First-principles data

formula, symmetry, system, functional, result
MoN, P63/mmc, +1% uniaxial strain along [0001], hybrid DFT (HSE06), average DOS within approximately ±0.2 eV of the Fermi level 0.277 states/eV per atom; E_strained − E_unstrained 2.083 meV per atom; uniaxial tensile stress (negative in compression) 7.138 GPa
NbAl4, "R-3m, No. 166", -, MACE-MPA-0 (machine-learned potential), bulk modulus K 105 GPa